{"formula": "the reaction Al(CH3)3* → Al(CH3)2* + CH3* on Al-terminated θ-CuAl2(001) precovered with 4.1 CH3 per nm²", "case": "1.46 nm² cell", "xc": "harmonic transition-state theory on optB88-vdW//rev-vdW-DF2", "remark": "the same calculation in rev-vdW-DF2 missed its lab check on clean surfaces' barriers; the saddle has no imaginary mode on a rigid slab; the surface itself rearranges; may be too fast, as any rise to the separated fragments isn't counted", "log10 of the probability of reaction per impinging gas molecule at 300 °C, provided the layer does not block it": -1.1}
{"formula": "reaction Ru(EtCp)(dmpd)* → Ru(dmpd)* + (EtCp)* on Ru(0001) precovered with 0.6 (EtCp) per nm²", "case": "1.59 nm² cell, dmpd: 2,4-dimethylpentadienyl", "xc": "harmonic transition-state theory on r²SCAN+rVV10//rev-vdW-DF2", "remark": "the same calculation in rev-vdW-DF2 missed its lab check on clean surfaces' barriers; any barrier to entering the layer is left out; DFT didn't follow the whole path; the saddle is mainly another motion than the bond's breaking; may be too fast, as any rise to the separated fragments isn't counted", "log10 of the probability of reaction per impinging gas molecule at 300 °C, provided the layer does not block it": -0.2}
{"formula": "the reaction Rh(acac)(cod)* → Rh(cod)* + acac* on Rh(111) precovered with 3.8 NH per nm²", "case": "1.57 nm² cell, acac: acetylacetonate, cod: 1,5-cyclooctadiene", "xc": "harmonic transition-state theory on optB88-vdW//rev-vdW-DF2", "remark": "the same calculation in rev-vdW-DF2 missed its lab check on clean surfaces' barriers; any barrier to entering the layer is left out; DFT didn't follow the whole path; may be too fast, as any rise to the separated fragments isn't counted", "log10 of the probability of reaction per impinging gas molecule at 300 °C, provided the layer does not block it": 0.0}
{"formula": "the reaction MoOCl4* → MoCl4* + O* on Mo(110) precovered with 5.3 H per nm²", "case": "1.12 nm² cell", "xc": "harmonic transition-state theory on rev-vdW-DF2", "remark": "this method missed its lab check on clean surfaces' barriers; the saddle has no imaginary mode on a rigid slab; may be too fast, as any rise to the separated fragments isn't counted", "log10 of the probability of reaction per impinging gas molecule at 300 °C, provided the layer does not block it": 0.0}
{"formula": "loss of one H atom from adsorbed HCHO to the Ir(111) surface, leaving HCO* and H*, at a CH precoverage of 3.9 per nm²", "case": "periodic surface cell of 1.03 square nanometres", "xc": "harmonic transition-state theory on RPBE//rev-vdW-DF2", "remark": "any barrier to entering the layer is left out; the saddle is mainly another motion than the bond's breaking", "log10 of the probability of reaction per impinging gas molecule at 300 °C, provided the layer does not block it": -6.1}